Computed values

Sn2Ge3Si3 [Cm]
functional: rSCAN
mean density of states in a window of roughly ±0.2 eV centred on EF: 0.025 states/eV per atom